Simulation summary

ωB97M-V/SMD//B3LYP-D4 gives the first intermediate in the aqueous cleavage of the Si-O bond of Si(OSiH3)(OH)2-OSiH3 (a cluster model of SiO2) by water (4 further explicit waters, in pure water, associative path; at this point: adduct) a Si-O Wiberg bond order (bond to the leaving group) of 0.59, an intrinsic atomic orbital charge on the central Si of 1.88 e and an intrinsic atomic orbital charge on the leaving O of -1.04 e.
ωB97M-V/SMD//B3LYP-D4 predicts that the fourth transition state in the aqueous cleavage of the Si-O bond of Si-OH at a corner of the cage Si4O6, whose other corners bear H (a cluster model of SiO2) by water (3 further explicit waters, in pure water, associative path; at this point: Si-O breaks) has a Si-O Wiberg bond order (bond to the leaving group) of 0.20, an intrinsic atomic orbital charge on the central Si of 1.89 e and an intrinsic atomic orbital charge on the leaving O of -0.75 e.
ωB97M-V/SMD//B3LYP-D4 predicts that the intermediate in the aqueous cleavage of the Si-O bond of Si(OSiH3)2(OH)-OH (a cluster model of SiO2) by HF with HCl (3 further explicit waters, etchant at 1 mol/L, its parts already together, associative path; at this point: adduct) has a Si-O Wiberg bond order (bond to the leaving group) of 0.41, an intrinsic atomic orbital charge on the central Si of 1.93 e, an intrinsic atomic orbital charge on the leaving O of -0.70 e and a Si-F Wiberg bond order (new bond) of 0.50.
ωB97M-V/SMD//B3LYP-D4 predicts that the first transition state in the aqueous cleavage of the Si-O bond of Si(OH)3-OGe(OH)3 (a cluster model of SiGe's oxide) by HF with H3PO4 (3 further explicit waters, etchant at 1 mol/L, its parts already together, associative path; at this point: Si-F forms and H transfer) has a Si-O Wiberg bond order (bond to the leaving group) of 0.72, an intrinsic atomic orbital charge on the central Si of 1.92 e, an intrinsic atomic orbital charge on the leaving O of -0.98 e and a Si-F Wiberg bond order (forming bond) of 0.21.
ωB97M-V/SMD//B3LYP-D4 gives the second intermediate in the aqueous cleavage of the Si-O bond of Si(OH)2-O in the ring Si(OH)2O(SiH2O)3 (a cluster model of SiO2) by H3PO4 with H3O⁺ (3 further explicit waters, etchant at 1 mol/L, its parts already together, associative path; at this point: adduct) a Si-O Wiberg bond order (bond to the leaving group) of 0.60, an intrinsic atomic orbital charge on the central Si of 1.87 e and an intrinsic atomic orbital charge on the leaving O of -1.03 e.
ωB97M-V/SMD//B3LYP-D4 gives the second intermediate in the aqueous cleavage of the Si-O bond of Si(OH)3-OH by H2PO4⁻ (3 further explicit waters, etchant at 1 mol/L, associative path; at this point: adduct) a Si-O Wiberg bond order (bond to the leaving group) of 0.70, an intrinsic atomic orbital charge on the central Si of 1.88 e and an intrinsic atomic orbital charge on the leaving O of -0.91 e.
ωB97M-V/SMD//B3LYP-D4 gives the second transition state in the aqueous cleavage of the Si-O bond of SiF-O at a corner of the prism Si6O9, on the edge between its two triangles, whose other corners bear H (a cluster model of SiO2) by water (3 further explicit waters, in pure water, associative path; at this point: H transfer) a Si-O Wiberg bond order (bond to the leaving group) of 0.65, an intrinsic atomic orbital charge on the central Si of 1.94 e and an intrinsic atomic orbital charge on the leaving O of -1.01 e.
ωB97M-V/SMD//B3LYP-D4 predicts that the first transition state in the aqueous cleavage of the Si-N bond of Si(NH2)2-NH in the ring Si(NH2)2NH(SiH2NH) (a cluster model of silicon nitride) by water (helped by H3PO4) (3 further explicit waters, etchant at 1 mol/L, associative path; at this point: Si-O forms) has a Si-O Wiberg bond order (forming bond) of 0.11.
ωB97M-V/SMD//B3LYP-D4 gives the intermediate in the aqueous cleavage of the Si-O bond of Si(CH3)(OH)2-OSiH3 (a cluster model of a low-k organosilicate) by water (helped by F⁻) (3 further explicit waters, etchant at 1 mol/L, associative path; at this point: adduct) a Si-O Wiberg bond order (bond to the leaving group) of 0.51.
ωB97M-V/SMD//B3LYP-D4 gives the wet-etch intermediate for aqueous H3PO4-aided hydrolytic cleavage of the Si-O bond in Si(OSiH3)(OH)2-OH, a cluster model of SiO2 (3 further explicit waters, etchant at 1 mol/L, associative path; at this point: adduct) a Si-O Wiberg bond order (bond to the leaving group) of 0.40, an intrinsic atomic orbital charge on the central Si of 1.90 e and an intrinsic atomic orbital charge on the leaving O of -0.69 e.
ωB97M-V/SMD//B3LYP-D4 predicts that the first transition state in the aqueous cleavage of the Si-O bond of Si(OH)2F-OH by HO2⁻ (keeping its O-O bond) (3 further explicit waters, etchant at 1 mol/L, associative path; at this point: Si-O forms) has a Si-O Wiberg bond order (bond to the leaving group) of 0.76, an intrinsic atomic orbital charge on the central Si of 1.94 e, an intrinsic atomic orbital charge on the leaving O of -0.94 e and a Si-O Wiberg bond order (forming bond) of 0.19.
ωB97M-V/SMD//B3LYP-D4 predicts that the second transition state in the aqueous cleavage of the Si-O bond of Si(CH3)(OH)2-OSiH3 (a cluster model of a low-k organosilicate) by F⁻ (4 further explicit waters, etchant at 1 mol/L, associative path; at this point: Si-O breaks) has a Si-O Wiberg bond order (bond to the leaving group) of 0.22, an intrinsic atomic orbital charge on the central Si of 1.84 e and an intrinsic atomic orbital charge on the leaving O of -1.04 e.
ωB97M-V/SMD//B3LYP-D4 predicts that the third transition state in the aqueous cleavage of the Si-O bond of Si(OH)3-OAl(OH)2(H2O) (a cluster model of a silicate of Al) by acid hydrolysis with H3O⁺ (3 further explicit waters, etchant at 1 mol/L, associative path; at this point: Si-O breaks) has a Si-O Wiberg bond order (bond to the leaving group) of 0.17.
ωB97M-V/SMD//B3LYP-D4 predicts that the fourth intermediate in the aqueous cleavage of the Si-O bond of Si(OSiH3)2F-OSiH3 (a cluster model of SiO2) by water (3 further explicit waters, in pure water, associative path; at this point: adduct) has a Si-O Wiberg bond order (bond to the leaving group) of 0.35, an intrinsic atomic orbital charge on the central Si of 1.93 e and an intrinsic atomic orbital charge on the leaving O of -0.85 e.
ωB97M-V/SMD//B3LYP-D4 gives the first transition state in the aqueous cleavage of the Si-O bond of Si(OSi(OH)3)F2-OSi(OH)3 (a cluster model of SiO2) by HF2⁻ (3 further explicit waters, etchant at 1 mol/L, associative path; at this point: Si-F forms) a Si-O Wiberg bond order (bond to the leaving group) of 0.74, an intrinsic atomic orbital charge on the central Si of 2.04 e, an intrinsic atomic orbital charge on the leaving O of -1.02 e and a Si-F Wiberg bond order (forming bond) of 0.19.
ωB97M-V/SMD//B3LYP-D4 gives the 1st TS for Si-O cleavage with H2F3⁻(aq) as the etching species and the Si(OSiH3)3-OSiH3 cluster standing in for SiO2 (3 further explicit waters, etchant at 1 mol/L, associative path; at this point: Si-F forms) a Si-O Wiberg bond order (bond to the leaving group) of 0.70, an intrinsic atomic orbital charge on the central Si of 1.90 e, an intrinsic atomic orbital charge on the leaving O of -1.01 e and a Si-F Wiberg bond order (forming bond) of 0.22.
ωB97M-V/SMD//B3LYP-D4 gives the third transition state in the aqueous cleavage of the Si-O bond of Si(NH2)3-OSiH3 (a cluster model of silicon oxynitride) by HO2⁻ (keeping its O-O bond) (3 further explicit waters, etchant at 1 mol/L, associative path; at this point: Si-O forms) a Si-O Wiberg bond order (bond to the leaving group) of 0.60, an intrinsic atomic orbital charge on the central Si of 1.74 e, an intrinsic atomic orbital charge on the leaving O of -1.02 e and a Si-O Wiberg bond order (forming bond) of 0.13.
ωB97M-V/SMD//B3LYP-D4 predicts that the first transition state in the aqueous cleavage of the Si-O bond of Si(OH)2-O in the ring Si(OH)2O(SiH2O)3 (a cluster model of SiO2) by water (helped by NH3) (3 further explicit waters, etchant at 1 mol/L, associative path; at this point: Si-O forms and H transfer) has a Si-O Wiberg bond order (bond to the leaving group) of 0.57, an intrinsic atomic orbital charge on the central Si of 1.86 e, an intrinsic atomic orbital charge on the leaving O of -1.02 e and a Si-O Wiberg bond order (forming bond) of 0.40.
ωB97M-V/SMD//B3LYP-D4 gives the first transition state in the aqueous cleavage of the Si-O bond of SiF3-OZr(OH)3 (a cluster model of a silicate of Zr) by F⁻ (3 further explicit waters, etchant at 1 mol/L, associative path; at this point: Si-F forms) a Si-O Wiberg bond order (bond to the leaving group) of 0.90, an intrinsic atomic orbital charge on the central Si of 2.04 e, an intrinsic atomic orbital charge on the leaving O of -0.99 e and a Si-F Wiberg bond order (forming bond) of 0.17.
ωB97M-V/SMD//B3LYP-D4 gives the second transition state in the aqueous cleavage of the Si-O bond of SiF-O at a bridgehead of the cage Si(OSiH2O)3SiH (a cluster model of SiO2) by HF (3 further explicit waters, etchant at 1 mol/L, associative path; at this point: H transfer) a Si-O Wiberg bond order (bond to the leaving group) of 0.40, an intrinsic atomic orbital charge on the central Si of 1.97 e and an intrinsic atomic orbital charge on the leaving O of -0.90 e.
ωB97M-V/SMD//B3LYP-D4 predicts that the fourth transition state in the aqueous cleavage of the Si-O bond of SiF3-OSiH3 (a cluster model of SiO2) by H3PO4 (2 further explicit waters, etchant at 1 mol/L, associative path; at this point: H transfer) has a Si-O Wiberg bond order (bond to the leaving group) of 0.36, an intrinsic atomic orbital charge on the central Si of 1.96 e and an intrinsic atomic orbital charge on the leaving O of -0.80 e.
ωB97M-V/SMD//B3LYP-D4 predicts that the second intermediate in the aqueous cleavage of the Si-O bond of Si(OH)3-OGe(OH)3 (a cluster model of SiGe's oxide) by H2F3⁻ (3 further explicit waters, etchant at 1 mol/L, associative path; at this point: adduct) has a Si-O Wiberg bond order (bond to the leaving group) of 0.41, an intrinsic atomic orbital charge on the central Si of 1.93 e, an intrinsic atomic orbital charge on the leaving O of -0.82 e and a Si-F Wiberg bond order (new bond) of 0.52.